Computed values

1. AgS2Sc [#156]: r2SCAN energy offset between the first and second valence bands 0.00 eV
2. Cl4LiLu [#13]: r²SCAN+rVV10 energy offset between the first and second valence bands 0.10 eV
3. TlAgMg2F6 [Fm-3m]: r2SCAN energy offset between the first and second valence bands 0.98 eV
4. HPaS2 [#160]: r²SCAN+rVV10 energy offset between the first and second valence bands 0.54 eV
5. kyawthuite (BiSbO4) [C2/c]: r2SCAN energy offset between the first and second valence bands 0.40 eV
6. potassium metasilicate [#64]: r2SCAN energy offset between the first and second valence bands 0.00 eV
7. Ag3S3Y [#148]: r2SCAN energy offset between the first and second valence bands 0.17 eV
8. Ag3FrS2 [#164]: r²SCAN+rVV10 energy offset between the first and second valence bands 0.00 eV
9. AsCaNaO4 [#62]: r2SCAN energy offset between the first and second valence bands 0.00 eV
10. C18H26N6O10 [#2]: r²SCAN+rVV10 energy offset between the first and second valence bands 0.00 eV
11. tetragonal tungstia [#129]: r2SCAN energy offset between the first and second valence bands 0.30 eV
12. HfO9Rh2Sr4 [#150]: r2SCAN energy offset between the first and second valence bands 0.00 eV
13. BaBr3Cu [#14]: r²SCAN+rVV10 energy offset between the first and second valence bands 0.00 eV
14. Br6Fr2NaSb [#225]: r²SCAN+rVV10 energy offset between the first and second valence bands 0.72 eV
15. Al4Ba6La2O15 [#13]: r2SCAN energy offset between the first and second valence bands 0.00 eV
16. Li2O4SnSr [#121]: r2SCAN energy offset between the first and second valence bands 0.00 eV
17. CsMgP [#129]: r²SCAN+rVV10 energy offset between the first and second valence bands 0.00 eV
18. FLuO3Te [#11]: r2SCAN energy offset between the first and second valence bands 0.00 eV
19. KPaTeO6 [P-31c]: r2SCAN energy offset between the first and second valence bands 0.00 eV
20. CdCl6Hf [#163]: r²SCAN+rVV10 energy offset between the first and second valence bands 0.00 eV
21. Ag2MgScF7 [Imm2]: r2SCAN energy offset between the first and second valence bands 0.00 eV
22. Ba3InSb3 [#64]: r²SCAN+rVV10 energy offset between the first and second valence bands 0.00 eV
23. indium sesquitelluride [#169]: r²SCAN+rVV10 energy offset between the first and second valence bands 0.00 eV
24. C26H29HgNO3 [#1]: r²SCAN+rVV10 energy offset between the first and second valence bands 0.25 eV